Simulation summary

Compound; Symmetry; System; Theory; Remark; Result
ThGeSe; I4/mmm, #139; -; DFT-r2SCAN; -; cell volume per atom 24.2 Å^3/atom
Co2Ga2Ge; P-3m1, #164; (10-10) surface plane, nonmagnetic calculation; r2SCAN+rVV10; -; surface energy γ 1.82 J m⁻²
La2HfSe5; Pnma, #62; -; DFT-r2SCAN; -; cell volume per atom 25.0 Å^3/atom
takedaite (Ca3(BO3)2); -; (01-12) surface plane; DFT-r2SCAN; -; surface energy γ 0.85 J m⁻²
zircon-type ScAsO4; I41/amd, #141; neutral O vacancy, in the oxygen-rich limit; DFT-r2SCAN; -; E_form 2.69 eV
Os2TaAl; Fm-3m, #225; -; DFT-r2SCAN; -; "modulus of rigidity 163 GPa; E-modulus 413 GPa"
Si2BAs; R3m, #160; -; r2SCAN+rVV10; -; cell volume per atom 16.8 Å^3/atom
Ga3Ir(NO2)4(NO3)16; P1; -; r2SCAN+rVV10; the magnetic order is undecided; "site magnetic moment (max.) 1.00 μ_B; magnetization 0.02 T; energy gain of the FM state over the most stable alternative spin configuration 0.0 meV per magnetic atom"
Zn3WN4; Pmn21; -; DFT (LDA); -; E_f -0.49 eV per atom
U3Fe4Ge4; Immm, #71; (010) surface plane; DFT-r2SCAN; -; surface energy γ 1.70 J m⁻²
Li2V2Si2O9; Pbcn, #60; neutral O vacancy, in the oxygen-rich limit; r2SCAN+U; -; E_form 4.06 eV
Ti2Mo3Si3; I4/m, #87; (231) surface plane; DFT-r2SCAN; -; surface energy γ 2.47 J m⁻²